In2O3 (Ia-3) with Mo on 3.12% of the In sites (9.5×10²⁰ cm⁻³), periodic array of neutral dopants, site beside 6 O, at the undoped r2SCAN lattice, site symmetry -3 | r2SCAN meta-GGA (remark: the same calculation in HSE06 missed its lab check; another form is close in energy, and other methods may prefer it; dopant states pin the Fermi level, so the carrier count is an estimate) | SOC-induced change in the optical effective mass (undoped host, rigid-band approximation, same electron concentration): 0.0 %
heavily As-doped γ-InSe (R3m), [As] = 1.1×10²¹ cm⁻³ (6.25% of Se sites), bulk layered crystal, periodic array of neutral dopants, site beside 3 In (in its layer's lower half, along z), at the undoped r2SCAN+rVV10 lattice, site symmetry 3m | r2SCAN on r2SCAN+rVV10 geometries (remark: the same calculation in HSE06 missed its lab check; another form is close in energy, and other methods may prefer it) | SOC-induced change in optical effective mass (undoped host, rigid bands, same hole concentration): 1 %
CdTe (F-43m) with In replacing 1.56% of the Cd atoms (2.3×10²⁰ cm⁻³), ordered array of charge-neutral dopants, undoped lattice constants from r2SCAN+rVV10 | r2SCAN meta-GGA (remark: the same calculation in HSE06 missed its lab check) | SOC-induced change in the optical effective mass (undoped host, rigid-band approximation, same electron concentration): 1 %
substitutionally W-doped Zn$_{2}$SnO$_{4}$ (P$_{4122}$) (6.25% of Zn sites, 1.5×10²¹ cm⁻³), ordered neutral dopants, site coordinated by 6 O, undoped-host r2SCAN lattice, point symmetry 2 | r2SCAN meta-GGA (remark: the same calculation in HSE06 missed its lab check) | SOC-induced change in the optical effective mass (undoped host, rigid-band approximation, same electron concentration): 0.0 %
c-BN:Si (F-43m) with Si_B on 3.12% of B sites, 2.7×10²¹ cm⁻³, periodic dopants in charge state q = 0, undoped lattice parameters from r2SCAN | r2SCAN meta-GGA (remark: the same calculation in HSE06 missed its lab check) | SOC-induced change in the optical effective mass (undoped host, rigid-band approximation, same electron concentration): 0.0 %
ZnSe (F-43m) with 6.25% of the Se atoms replaced by As (1.4×10²¹ cm⁻³), periodic dopants in charge state q = 0, undoped lattice parameters from r2SCAN | r2SCAN meta-GGA (remark: the same calculation in HSE06 missed its lab check) | SOC-induced change in optical effective mass (undoped host, rigid bands, same hole concentration): 26 %
hexagonal InN (P63mc) with S substituting for 6.25% of the N atoms (2.0×10²¹ cm⁻³), periodic dopants in charge state q = 0, undoped lattice parameters from r2SCAN | r2SCAN meta-GGA (remark: the same calculation in HSE06 missed its lab check) | SOC-induced change in the optical effective mass (undoped host, rigid-band approximation, same electron concentration): 0.0 %
AlSb (F-43m) with 6.25% of the Sb atoms replaced by Ge (1.1×10²¹ cm⁻³), ordered array of charge-neutral dopants, undoped lattice constants from r2SCAN+rVV10 | r2SCAN meta-GGA (remark: the same calculation in HSE06 missed its lab check) | SOC-induced change in optical effective mass (undoped host, rigid bands, same hole concentration): 28 %
P-4m2 phase of GaAlAs$_{2}$ in which tellurium substitutes for 6.25% of the arsenic atoms (1.4×10²¹ dopants per cm³), atomically ordered alloy, neutral dopants on a regular lattice, r2SCAN cell of the dopant-free crystal | r2SCAN meta-GGA (remark: the same calculation in HSE06 missed its lab check) | SOC-induced change in the optical effective mass (undoped host, rigid-band approximation, same electron concentration): 0.0 %
Ia-3 phase of In$_{2}$O$_{3}$ in which bromine substitutes for 4.17% of the oxygen atoms (1.9×10²¹ dopants per cm³), periodic dopants in charge state q = 0, undoped lattice parameters from r2SCAN | r2SCAN meta-GGA (remark: the same calculation in HSE06 missed its lab check) | SOC-induced change in the optical effective mass (undoped host, rigid-band approximation, same electron concentration): 0.0 %
ZnO:As (P6₃mc) with [As] = 5.9×10²⁰ cm⁻³ (1.39% of Zn sites), periodic array of neutral dopants, at the undoped r2SCAN lattice, site symmetry m | r2SCAN meta-GGA (remark: the same calculation in HSE06 missed its lab check; another form is close in energy, and other methods may prefer it) | SOC-induced change in the optical effective mass (undoped host, rigid-band approximation, same electron concentration): 0.0 %
ZnTe (F-43m) with Li replacing 1.56% of the Zn atoms (2.8×10²⁰ cm⁻³), ordered array of charge-neutral dopants, undoped lattice constants from r2SCAN+rVV10 | r2SCAN meta-GGA (remark: the same calculation in HSE06 missed its lab check) | SOC-induced change in optical effective mass (undoped host, rigid bands, same hole concentration): 6 %